Simulation summary

| formula | symmetry | method | remark | energy relative to the CsCl type structure [meV/atom] |
|---|---|---|---|---|
| NiAl | Pmmn | SCAN | doubtful: it includes the strain energy of another functional's geometry | 83.44 |